First-principles data

Sr16CuZr7O32 (space group P2/m, monoclinic)
functional: r²SCAN0
remark: the magnetic order is undecided
largest atomic moment: 0.78 μB
magnetisation: 0.01 T

Ti5Hg4 (space group I4/mmm)
functional: r²SCAN
volume: 18.6 Å³ per atom

EuSc22HfTe12Se24 (space group Pmm2, orthorhombic)
functional: r²SCAN+rVV10
volume: 26.9 Å³ per atom

spinel Hf3N4, neutral V_N center
functional: r²SCAN
change of the net moment by a vacancy: 0.00 μB

Ta31CuC32 (space group Pm-3m, cubic), NSP calculation
functional: r²SCAN
energy of formation: -0.62 eV per atom

Cs3Ag2H4Br4F5 (space group P-42m, tetragonal), (100) surface plane
functional: r²SCAN+rVV10
surface energy: 0.19 J/m²

In2Ga3Sb3As2 (space group Imm2, orthorhombic)
functional: r²SCAN+rVV10
volume: 28.3 Å³ per atom

La4CuAl3O12 (space group P2_1/c, monoclinic)
functional: r²SCAN
net moment: 0.00 μB per atom